First-principles data

monoclinic ordered Ge0.1875Si0.8125 in Cm by DFT (PBE) → me* 0.27 m_0
rhombohedral LiCuCl2 in R-3m, under an applied pressure of 6 GPa by DFT (PBE) → me* 0.40 m_0
monoclinic Pb5HgSTe5 in Cm by DFT (PBE) → me* 0.32 m_0
rhombohedral In4TeSeS2 in R3m, +1.12% [1-100]/[0001] shear strain by PBE+D3(BJ) (remark: doubtful: the gap is so narrow that the bands may be inverted) → me* 0.09 m_0
CsKY2Cd2N4 in I-42m, +1.6% biaxial strain in the (001) plane by r2SCAN+rVV10 → me* 0.25 m_0
monoclinic ordered CdS0.75Se0.25 in Pm by DFT (PBEsol) → me* 0.10 m_0
SnGeSe4, sheet, +1.2% biaxial strain in its plane by DFT (PBEsol) (remark: doubtful: the gap is so narrow that the bands may be inverted) → me* 0.36 m_0
hexagonal RbBiTe2 in P63/mmc by DFT (r2SCAN) → me* 0.17 m_0
InGaS2 in P-3m1 by PBE+D3(BJ) → me* 0.18 m_0
ScAlO3 in C2/m, -0.75% biaxial strain in the (001) plane by DFT (PBEsol) (remark: doubtful) → me* 1.35 m_0
rhombohedral boron sulfide (B2S3) in R-3c by DFT-LDA → me* 0.30 m_0
trigonal La2NAs in P3m1 by DFT (PBEsol) → me* 0.33 m_0